SrCo2Ga2 (Fddd) was studied in DFT-LDA, where its calculated bandgap equals 0.00 eV.
InS2 (P-3m1, #164) was studied in HISS, where its calculated bandgap equals 0.00 eV.
Within DFT (r2SCAN), AlIn2P2As (Cm, #8) is found to have a calculated bandgap of 1.38 eV.
Zn5PbS5Se (P3m1, #156) (on the lattice of HgZn5S5Se) was studied in hybrid DFT (HSE06), where its calculated bandgap equals 1.64 eV.